Calculated properties

r²SCAN+U predicts that Li₆FeCl₈ [I4/mmm, #139] has an electron density of states mass of 19 m_e, an effective density of conduction states at 300 K of 2e+21 per cm³, a distance to the next conduction band of its spin of 0.17 eV, a hole density of states mass of 17 m_e, an effective density of valence states at 300 K of 1.8e+21 per cm³ and a distance to the next valence band of its spin of 0.49 eV.
r²SCAN+U+rVV10 gives VNICl₃ [P1̄, #2] an electron density of states mass of 22 m_e, an effective density of conduction states at 300 K of 2.6e+21 per cm³, a distance to the next conduction band of 0.00 eV, a hole mass of 2.8 m_e, a hole density of states mass of 6.4 m_e and an effective density of valence states at 300 K of 4.1e+20 per cm³.
r²SCAN+rVV10 predicts that Fr₅HF₄ [I4/m, #87] has an electron density of states mass of 0.63 m_e, an effective density of conduction states at 300 K of 1.2e+19 per cm³, a distance to the next conduction band of 0.93 eV, a hole mass of 1.5 m_e, a hole density of states mass of 6.4 m_e and an effective density of valence states at 300 K of 4e+20 per cm³.
r²SCAN+rVV10 gives C₂₀H₁₃Cl₂N₃ [P1̄, #2] an electron density of states mass of 6.3 m_e, an effective density of conduction states at 300 K of 4e+20 per cm³, a distance to the next conduction band of 0.01 eV, a hole mass of 3.1 m_e, a hole density of states mass of 4.3 m_e and an effective density of valence states at 300 K of 2.2e+20 per cm³.
r²SCAN+rVV10 gives Ba₃SnTe₄ [P4/mmm, #123] an electron density of states mass of 0.74 m_e, an effective density of conduction states at 300 K of 1.6e+19 per cm³, a distance to the next conduction band of 0.26 eV, a hole mass of 0.24 m_e, a hole density of states mass of 0.85 m_e and an effective density of valence states at 300 K of 2e+19 per cm³.
DFT-r2SCAN predicts that Sr₂PtN₂ [I4/mmm, #139] has an electron density of states mass of 2.9 m_e, an effective density of conduction states at 300 K of 1.3e+20 per cm³, a distance to the next conduction band of its spin of 0.14 eV, a hole mass of 0.71 m_e, a hole density of states mass of 1.4 m_e and an effective density of valence states at 300 K of 4.1e+19 per cm³.
DFT-r2SCAN gives K₂NaO(NO₂) [I4cm, #108] an electron density of states mass of 33 m_e, an effective density of conduction states at 300 K of 4.7e+21 per cm³, a distance to the next conduction band of 0.00 eV, a hole mass of 2.9 m_e, a hole density of states mass of 18 m_e and an effective density of valence states at 300 K of 2e+21 per cm³.
DFT-r2SCAN gives La₃SbO₇ [P1̄, #2] an electron density of states mass of 1.0 m_e, an effective density of conduction states at 300 K of 2.7e+19 per cm³, a distance to the next conduction band of 0.77 eV, a hole mass of 4.6 m_e, a hole density of states mass of 5.7 m_e and an effective density of valence states at 300 K of 3.4e+20 per cm³.
r²SCAN+rVV10 predicts that CuC₅NH₃I₄ [P1̄, #2] has an electron density of states mass of 2.9 m_e, an effective density of conduction states at 300 K of 1.3e+20 per cm³, a distance to the next conduction band of 0.58 eV, a hole mass of 1.7 m_e, a hole density of states mass of 3.1 m_e and an effective density of valence states at 300 K of 1.4e+20 per cm³.
DFT-r2SCAN gives Tl2CrPu3O12 [C2/m] an electron density of states mass of 2.2 m_e, an effective density of conduction states at 300 K of 8.2e+19 per cm³, a distance to the next conduction band of its spin of 0.07 eV, a distance to the conduction bottom of the other spin of 0.65 eV, a hole mass of 3.4 m_e and a hole density of states mass of 2.8 m_e.
DFT-r2SCAN gives Nb₂RuPdSn₂ [I4̄2d, #122] an electron density of states mass of 1.9 m_e, an effective density of conduction states at 300 K of 6.5e+19 per cm³, a distance to the next conduction band of 0.00 eV, a hole mass of 1.5 m_e, a hole density of states mass of 5.6 m_e and an effective density of valence states at 300 K of 3.3e+20 per cm³.
r²SCAN+rVV10 predicts that BaGdCuTe₂Se [Cmcm, #63] has an electron density of states mass of 0.56 m_e, an effective density of conduction states at 300 K of 1e+19 per cm³, a distance to the next conduction band of its spin of 0.54 eV, a hole mass of 0.56 m_e, a hole density of states mass of 0.68 m_e and an effective density of valence states at 300 K of 1.4e+19 per cm³.
DFT-r2SCAN predicts that Rb3GeF7 [R-3m] has an electron density of states mass of 0.58 m_e, an effective density of conduction states at 300 K of 1.1e+19 per cm³, a distance to the next conduction band of 1.79 eV, a hole mass of 7.8 m_e, a hole density of states mass of 19 m_e and an effective density of valence states at 300 K of 2.1e+21 per cm³.
DFT-r2SCAN gives K₃Sr₂TaO₆ [C2/m, #12] an electron density of states mass of 0.58 m_e, an effective density of conduction states at 300 K of 1.1e+19 per cm³, a distance to the next conduction band of 1.00 eV, a hole mass of 4.8 m_e, a hole density of states mass of 16 m_e and an effective density of valence states at 300 K of 1.6e+21 per cm³.
r²SCAN+rVV10 predicts that (C₆H₁₀O₄N₂)Cl₂ [P1̄, #2] has an electron density of states mass of 3.5 m_e, an effective density of conduction states at 300 K of 1.6e+20 per cm³, a distance to the next conduction band of 1.06 eV, a hole mass of 12 m_e, a hole density of states mass of 11 m_e and an effective density of valence states at 300 K of 9.4e+20 per cm³.
DFT-r2SCAN gives YAg₂InO₄ [P3̄m1, #164] an electron density of states mass of 0.41 m_e, an effective density of conduction states at 300 K of 6.5e+18 per cm³, a distance to the next conduction band of 2.18 eV, a hole mass of 1.7 m_e, a hole density of states mass of 9.0 m_e and an effective density of valence states at 300 K of 6.8e+20 per cm³.